compound  space group  method  formation energy [eV per atom]
NiRuMo  C2/m, #12  PET-OMat-S (machine-learned potential)  0.07